Computed values

## Si(100)-(2×1), with one Cl on each dimer atom, etch step (*Si)2CCl2 + HCl(g) → (*Si)CHCl2 + *SiCl (HCl breaking the C-Si back bond; once the site has reacted with 1 Cl2; C in place of the reacting Si atom), 1.18 nm² cell
r²SCAN+rVV10 results
remark: includes the strain of a crowded layer
d(C–H) of the new bond in the product: 1.09 Å
d(Si–Cl) of the new bond in the product: 2.07 Å